formula & space group & system & functional & lowest optical phonon at the zone centre (negative if imaginary) [cm⁻¹] \\
\hline
AgSr$_{2}$ & Pnnm & at p = 1 GPa & AM05 & 28.39 \\
Cd$_{3}$Pd$_{2}$ & P$\bar{3}$m1 & - & r2SCAN meta-GGA & 82.30 \\
famatinite Cu$_{3}$SbS$_{4}$ & - & +1% axial strain in the [100] direction & r2SCAN meta-GGA & 72.37 \\
Li3VTe4 & P-43m & - & PET-MAD-S 1.6 (machine-learned potential) & 25.42 \\